Computed values

We ran hybrid DFT (HSE06) on a VCr3(001) slab (Cmcm) (thickness t = 6.0 Å) (remark: doubtful: it includes the strain energy of another functional's geometry) and found that its surface energy γ is 3.8 J/m^2.
We ran M06-SX on ordered SnSe0.25S0.75 (Cm) and found that its strong-absorption onset (α = 10 μm⁻¹) is 1.839 eV, its 589 nm reflectivity is 51.02 %, its refractive index at a wavelength of 589 nm is 5.643, its k at 589 nm is 1.400, its refractive index at a wavelength of 193 nm is 1.138 and its k at 193 nm is 2.356.
When the (101) surface of Co2Fe (I4/mcm) (5.1 Å film) is calculated with DFT (PBEsol), the surface energy γ is 2.4 J/m^2.
When the (100) surface of YB (Cmcm) (8.8 Å film) is calculated with optB86b-vdW, the workfunction is 3.9 eV.
We ran hybrid DFT (HSE06) on a neutral Se vacancy defect (VSe) (site 1 of 2) in CdSn5Se6 (C2/m) (36-atom supercell, referenced to the pure elements) and found that its energy of formation is 1.5 eV.
We ran DFT (PBEsol) on a Rb2TeO2F4(110) slab (C2/m) (thickness t = 15.6 Å) and found that its calculated direct gap E_g,dir is 3.074 eV.
We ran N12 on a CdTe(100) slab (Pmmn) (thickness t = 11.5 Å) and found that its ionization energy is 5.2 eV. Experimentally, CdTe (F-43m) has an ionisation energy of 5.9 eV (photoemission threshold).
We ran rVV10 on an atomically thin sheet of TaSiTe (P4/nmm) (3-layer) and found that its workfunction is 4.3 eV.
When Hf2Pt3 (I4/mmm) is calculated with r²SCAN+D3(BJ), the heat of formation is -1.2 eV/atom.
When a neutral Pt-on-S antisite (site 3 of 6) in Nb2Pt3S6Se4 (P3m1) (45-atom cell) is calculated with vdW-DF3-opt2, the density of states within about 0.4 eV of the Fermi energy is 0.339 states/eV per atom.
We ran hybrid DFT (HSE06) on a (100) slab of TiPt5 (with a thickness of about 10 Å) and found that its workfunction is 5.1 eV.
When MgPd5Al4 (P4/mmm) is calculated with DFT (PBEsol) (remark: without LO-TO splitting), the highest phonon wavenumber at q = 0 (without LO–TO splitting) is 323 cm⁻¹.